Calculated properties

Task: estimate the LDA result for Zn6Se4TeS (space group C222).
Answer: cell volume per atom 22 Å³/atom

Task: estimate the vdW-DF2 result for ordered AlAs0.8Sb0.2 (space group I-4) ([001] axis strained uniaxially by +1.5%).
Answer: electron band mass 0.07 m_e

Task: estimate the PET-OMat-S (machine-learned potential) result for CoRuNi2 (space group Pmm2) (Pmm2-ordered).
Answer: cell volume per atom 12 Å³/atom

Task: estimate the PBEsol result for K2AlInSb2 (space group Cm).
Answer: heat of formation -0.3 eV/atom